Calculated properties

crystal; system; theory; remark; A_iso(¹H) [MHz]; ¹H HFCC (smallest-magnitude principal component) [MHz]; principal value of A(¹H) with the second-largest magnitude [MHz]; ¹H HFCC (largest-magnitude principal component) [MHz]
InGaZnO4 (amorphous, low density, 5.53 g/cm³); "H atom (neighbours Zn at 1.75 Å (which has 2 O), Zn at 1.77 Å (3 O); nearest O at 2.61 and 2.91 Å) at an O vacancy holding two H (charge +1; as two H on metals; the missing O was bonded to 1 Ga and 2 Zn; nearest metals Zn at 1.8 Å, Ga at 2.2 Å, Zn at 2.5 Å, Zn at 3.3 Å and Ga at 3.7 Å)"; LAK on r²SCAN geometries; "a learned potential made the glass; the structure isn't a minimum in HSE06; this form is never the stable one in HSE06"; 428; 428; 428; 429